DFT results

At the HSE06 level, a Ru dopant on an Al site (Ru_{Al}) in amorphous Al–N (50 at.% Al and 50 at.% N) (site-averaged) (remark: this method missed its lab check in oxides; a learned potential made the glass; only 2 of 6 sites gave a value) shows an unrelaxed charge transition level from E_VBM, +2 → +3 in the +2 geometry of -0.97 eV and a vertical (Franck–Condon) +2 → +3 transition level below the CBM of 4.57 eV.